Calculated properties

| crystal | symmetry | case | functional | result |
|---|---|---|---|---|
| tetragonal Sr₂CdFeO₄ | #139 | (100) biaxial strain, ε = -0.8% | PBEsol | magnetic moment 0.39 μB per atom |
| rhombohedral SnGeTe₂ | #160 | (0001) biaxial strain, ε = +1% | PBEsol | lattice constant a 4.338 Å; lattice constant c 42.57 Å; density 6.412 g/cm³; mean distance to the nearest neighbour 2.966 Å; shortest distance from Te to its first shell of neighbours 2.899 Å; longest distance from Te to its first shell of neighbours 3.255 Å |